Simulation summary

| formula | symmetry | system | functional | remark | result |
|---|---|---|---|---|---|
| the reaction Ir(CH2CCH2)(CO)3* → Ir(CO)3* + CH2CCH2* on Ir(111) | - | - | harmonic transition-state theory on RPBE//rev-vdW-DF2 | a lower path, on which other bonds change too, may exist | base-10 logarithm of the forward reaction rate constant in s⁻¹ at 200 °C 5.0; base-10 logarithm of the forward reaction rate constant in s⁻¹ at 300 °C 6.4; base-10 logarithm of the forward reaction rate constant in s⁻¹ at 400 °C 7.5; log10(k_rev/s⁻¹) at 300 °C, per site at unit coverages 2.0 |
| monoclinic HfO2 | P21/c | Si on Hf's site next to a vacancy of O, charge -1, spin 1/2, on the O site with 3 Hf at a mean 2.08 Å, about C1 symmetry, nucleus: Hf with 7 O at 2.03 to 2.25 Å, 3.41 Å from the atom with the most spin | r²SCAN on HSE06 geometries | - | net spin within the atom's Voronoi cell 0.010 electrons |
| tetraboron carbide (B4C) | Cm | O interstitial | r²SCAN with HSE06 band edges | a lower state may be missing; a further charge may be stable | only thermodynamically stable charge state 0.00 e |
| 1,2,4-triazole adsorbed on bare Ru(0001) | - | molecular adsorption, coverage 0.99 nm⁻² | r²SCAN+rVV10 | - | adsorbate net charge from Bader analysis -0.53 e; change in work function on adsorption (ΔΦ) -0.85 eV |
| F-substituted, OH-terminated amorphous SiO2 (rearranged, 4.1 OH nm⁻² replaced) | - | surface area of 1.45 nm² per cell | r²SCAN+rVV10 | a rebuilt layer, which a real surface needn't reach; from a provisional projection; one patch of a glass that a learned potential made | ⟨ICOHP⟩ of intact Si–O back bonds, before modification, surface Si sites taking up 1 added F -8.86 eV; post-modification mean ICOHP of surviving back bonds to O at surface Si bonded to 1 added F -9.02 eV |
| scandium trialuminide (Al3Sc) | Pm-3m | Sc-site Ru, chemical potentials bounded by the elemental phases or spontaneous vacancy formation, competing compounds not considered | PBEsol on r²SCAN geometries | not checked against measurements | Ru impurity formation energy in the Al-rich limit, referenced to bulk Ru -0.21 eV; Ru impurity formation energy in the Sc-rich limit, referenced to bulk Ru 1.68 eV |
| Si(111), with one H on each top Si atom | - | F atom (in HF, which has no bond to the surface; bonded to H; donating an H bond to F) of reacted XeF2 (split into Xe (with no bond to the surface), F (on Si) and HF (with H from the slab, with no bond to the surface)), coverage 0.87 per nm² | r²SCAN ΔSCF on r²SCAN+rVV10 geometries | its lab check passed, but had no case like this; other products may be lower | F 1s core-level binding energy (CLBE, from the surface's pre-adsorption vacuum level, aligned to one measured peak) 691.21 eV |
| indium gallium zinc oxide (InGaZnO4) | P2/m | gallium–oxygen divacancy, cations ordered, O site, first shell of 2 Ga + 2 Zn with mean distance 2.03 Å, m_tot = 1 μB at q = +2 and 2 μB at q = +1, metastable (not lowest-energy) state at q = +1 | HISS | one charge is never the lowest (negative U); this method missed its lab check | ε(2+/+) − Ev 3.76 eV; Ec − ε(2+/+) 0.28 eV |
| amorphous-phase Mo65O35 | - | melt-and-quench method | LDA on PBEsol geometries | a learned potential made the glass | total DOS per atom at the Fermi energy 0.55 states/(eV atom) |
| amorphous SiN:H containing 20 at.% hydrogen (modeled as Si44N62H26) | - | one NH3 molecule, at one cell's bottleneck, in a ring of 7 Si and 7 N atoms, centred 1.45 Å from the nearest atom of the undisturbed glass, closest contact H to H 1.67 Å, at the transition state | r²SCAN+rVV10 | the glass is a bond-switching model; bonds of the glass change; for the intact gas, which may also react with the glass; a lower path may be missing | 7th highest guest harmonic frequency in the frozen-host approximation 750 cm-1; 8th highest guest harmonic frequency in the frozen-host approximation 580 cm-1; 9th highest guest harmonic frequency in the frozen-host approximation 480 cm-1; 10th highest guest harmonic frequency in the frozen-host approximation 330 cm-1; 11th highest guest harmonic frequency in the frozen-host approximation 290 cm-1 |
| aqueous conversion of [MoO2F3(H2O)]⁻ (distorted octahedral, singlet) to [MoO2F3]⁻ (trigonal bipyramidal, singlet) | - | reaction balanced with liquid water | r²SCAN-D4/SMD//B3LYP-D4 with no outer waters | not checked against measurements | standard Gibbs energy difference (products − reactants) at 25 °C -2.8 kJ/mol |
| bond scission of adsorbed CH3CCH that gives CH2CCH* and H* on molybdenum (111) | - | - | rev-vdW-DF2 | - | C-H bond length in the transition state (breaking bond) 1.52 Å; magnitude of the TS imaginary frequency with the slab atoms held fixed 1086 cm-1; net Bader charge of the adsorbate at the transition state -1.59 e; E_ZPE(TS) − E_ZPE(IS) -0.14 eV |
| the gas-phase reaction BMe2(OMe) → BHMe2 + HCHO | - | - | PBE0-D3(BJ) | not checked against measurements | HTS − H_reactants at 298 K, single step 248.1 kJ/mol; ΔS^‡ for one step at 298 K, 1 bar -6 J/(mol K) |
| gallium monoarsenide (GaAs) | F-43m | As solute atom at an Ga lattice site, coherent TB on (111),, rotation-type twin, total supercell charge 0 | r²SCAN (VASP) | - | arsenic Bader net charge at the nearest site to the fault plane 0.2 e; d_min(As–As) at the site nearest the fault plane 2.596 Å; off-site shift Δr(As) at the site closest to the fault 0.01 Å; net atomic charge of As from Bader analysis, far from the fault 0.2 e; minimum As–As separation far from the fault plane 2.599 Å; As off-site displacement (far from the fault plane) 0.01 Å |
| In-Ga-Zn oxide (amorphous, 3:2:1 metal atomic ratio) | - | O atom (of a hydroxyl; neighbours Ga at 2.15 Å (which has 6 O), In at 2.26 Å (5 O), In at 2.40 Å (5 O); H at 0.998 Å; 1.0 Å from the defect) at interstitial H (charge -1; as a hydroxyl; nearest metals Ga at 2.4 Å, Zn at 2.6 Å, In at 2.7 Å, Ga at 2.8 Å and In at 2.9 Å) | LAK on r²SCAN geometries | such values missed their lab check; a learned potential made the glass; it may ionize in a larger cell; metals trap two of the electrons, and in HSE06 such forms are almost never as stable as charge +1 | ¹⁷O NMR quadrupolar coupling parameter C_Q -4.77 MHz; quadrupolar asymmetry parameter ηQ 0.58 |
| fluorine-passivated α-Al2O3(0001) with 15.3 fluorine atoms per nm² | - | reaction AlBr* + F* + SiBr4(g) → AlBr2* + SiFBr3(g) at a top Al atom (originally bonded to 3 O and 3 F), surface area of 1.37 nm² per cell | RPBE//r²SCAN+rVV10 | not checked against measurements; a state may be metastable | energy of reaction for ligand uptake 1.55 eV |
| CH3CCH2 adsorbed on Si-terminated C54-TiSi2(111) | - | - | rev-vdW-DF2 | this method missed its lab check | formation energy relative to CH4(g) and H2(g) 2.27 eV |
| adsorbed Si2H6 on unpassivated Ge(100) with a p(2×2) buckled-dimer reconstruction | - | molecular adsorption, coverage 0.78 nm⁻² | r²SCAN+rVV10 | this method missed its lab check; at best metastable, as a reacted form is lower in r2SCAN+rVV10 | E_ads (negative for stable adsorption) -0.55 eV |
| the reaction Al(CH3CH(CH2)CH3)2(CH3CH(CH3)O)* → Al(CH3CH(CH2)CH3)2* + CH3CH(CH3)O* on Al-terminated Al3Ti(110) | - | - | r²SCAN+rVV10//rev-vdW-DF2 | the same calculation in rev-vdW-DF2 missed its lab check | activation energy (Ea) relative to the adsorbed reactant state 0.67 eV; ETS − E(gas-phase reactant) -1.41 eV |
| amorphous In-Zn oxide (In:Zn = 1:2) | - | In atom (bonded to 5 O; to 6 O without the defect; 2.56 Å from the defect) at an O vacancy (charge +2; the missing O was bonded to 2 In and 2 Zn; nearest metals In at 2.2 Å, Zn at 2.3 Å, Zn at 2.4 Å, In at 2.6 Å and Zn at 3.4 Å) | r2SCAN | not checked against measurements; a learned potential made the glass; includes a lasting rearrangement of the glass; without the cell's charged background, about 0.2 eV higher per unit of positive charge; with the core hole its sign may differ | initial-state chemical shift of the In 1s binding energy from its mean in the defect-free film 0.23 eV; In 1s binding energy shift without final-state effects, relative to the same atom in the absence of the defect 0.43 eV |
| one added water molecule (whole or as two hydroxyls) in amorphous Ga-Zn oxide (Ga:Zn = 1:1) | - | charge 0, as two hydroxyls, with O bonded to Ga at 2.01 Å, Zn at 2.10 Å, Ga at 2.14 Å, and O bonded to Ga at 2.01 Å, Zn at 2.04 Å | r2SCAN | a learned potential made the glass | harmonic frequency of the defect's highest localized mode with the host clamped 3661 cm-1; mean Bader atomic charge QB of the specified O atoms -1.29 e |
| periodic bulk crystal of CoCl2 | R-3m | etch reaction CoCl2(s) + HCOOH(g) → CoCl(HCOO)(g) + HCl(g) | HSE06-D3(BJ)//r²SCAN+rVV10 | only r2SCAN+rVV10 has a lab check's verdict | net reaction energy per atom removed 2.60 eV |
| regular C-C bond with added 2 H near the interface of SiO2 on the polar faces of 4H-SiC (model 4) | - | in the 4H-SiC, 1.1 Å away from interface 1 with SiO2, Si face (0001) | HSE06 | one site in one model; the defect moves or rebonds away from this site; not checked against measurements | ΔE_pass (molecular H2 reference, EF at 4H-SiC midgap, negative if exothermic) -0.10 eV |